Calculations on NH2NH on Ru(10-15) with 1.2 chd nm⁻² preadsorbed (1.69 nm² cell, chd: 1,3-cyclohexadiene) with RPBE//rev-vdW-DF2 (remark: the same calculation in rev-vdW-DF2 missed its lab check on clean surfaces; the clean surface was searched harder than the layer; the clean surface's cell may differ in width) yield a weakening of adsorption relative to the clean surface (positive if weaker) of 0.17 eV. With r2SCAN+rVV10//rev-vdW-DF2, we obtain for HCO coadsorbed with acac on Rh(111) (acac preadsorbed at 1.3 nm⁻²) (1.57 nm² cell, acac: acetylacetonate) (remark: the same calculation in rev-vdW-DF2 missed its lab check on clean surfaces; an adsorbed state may be short-lived; the slab's lower magnetic state isn't used; the clean surface's cell may differ in width) a weakening of adsorption relative to the clean surface (positive if weaker) of -0.02 eV. Calculations on AlH3(N(CH3)3) adsorbed on Mo(110) precovered with 2.9 (CH3)3CN per nm² (supercell area of 1.75 nm²) with rev-vdW-DF2 (remark: this method missed its lab check on clean surfaces; it may split as it lands; an adsorbed state may be short-lived; the clean surface's cell may differ in width) yield a weakening of adsorption relative to the clean surface (positive if weaker) of 0.89 eV.